Computed values

Compound	Symmetry	System	measured	Method	Remark	Mean electron effective mass [electron masses]
As2Fe3Ti2	R3m	-	-	vdW-DF2	doubtful	3.04
AsBGeSi	I212121	1 + 1 superlattice	-	DFT (r2SCAN)	doubtful: the gap is so narrow that the bands may be inverted	0.29
AsPSiZn	I212121	1 + 1 superlattice	-	HLE17	doubtful	0.43
C2CuK	P4/mmm	-	-	DFT (r2SCAN)	-	0.53
LaGaSe2	Pmn21	-	-	MS-PBEl	-	0.58
S4SrY2	P2/m	-	-	DFT (r2SCAN)	-	0.48
In3GaSe2S2	Pm	-	-	DFT (PBEsol)	-	0.22
BiSbSe2Te2	Cm	1 + 1 superlattice	-	DFT (PBEsol)	doubtful	0.20
Mg2Zn2S2SeTe	Pmm2	1 + 1 superlattice	-	DFT (PBEsol)	-	0.17
ZnSiSbAs	C2	3 + 3 superlattice	-	DFT (r2SCAN)	-	0.10
Cd2ZnHgS4	Pc	2 + 2 superlattice	-	DFT (r2SCAN)	-	0.13
cubic boron phosphide	-	-	electron mass = 0.67 m_e (zincblende, 300 K)	DFT (LDA)	-	0.31
Cs2KCu3AsP	R3m	-	-	DFT (PBEsol)	doubtful	0.67
CsPdSe2Tl	Imm2	-	-	DFT (PBEsol)	-	0.55
Al2As2GaInSb2	P1	-	-	DFT (PBEsol)	-	0.05
Cd4HgMgSe4Te2	Pmn21	2 + 2 superlattice	-	MS2	-	0.08
Ga2SSe	P63mc	-	-	rev-vdW-DF2	-	0.15
PbSe2Sn	R3m	-	-	DFT (PBEsol)	doubtful: the gap is so narrow that the bands may be inverted	0.23
CaMg2S3	P-3m1	-	-	hybrid DFT (HSE06)	-	0.45
fergusonite lutetium tantalate	C2/c	-	-	DFT (r2SCAN)	doubtful	1.59
LaLuO8V2	P2/c	2 + 2 superlattice	-	DFT (PBEsol)	-	1.16
AgCuS4Sc2	I-4	1 + 1 superlattice	-	rSCAN	-	0.93
Al4SSe3Te2	Cm	-	-	DFT (r2SCAN)	doubtful	0.42
AsCsPb	R3m	-	-	DFT (PBEsol)	-	0.40
Br2H2Se2TiZr	R3m	1 + 1 superlattice	-	DFT (LDA)	-	1.49
NaCuMnTe2	P3m1	-	-	BEEF-vdW	doubtful	2.21
GdLuO3	P3m1	1 + 1 superlattice	-	r²SCAN+SOC	-	2.63
CsHTe	P21/m	-	-	DFT (LDA)	-	0.31
rhombohedral perovskite potassium niobate	-	-	-	hybrid DFT (HSE06)	-	0.82
Cs2LuScTe4	R-3m	1 + 1 superlattice	-	r²SCAN+D3(BJ)	-	0.63
CsKN4V2	F-43m	-	-	SCAN	-	0.26
Ba2MgSe4Sr	P2/m	-	-	hybrid DFT (HSE06)	-	0.42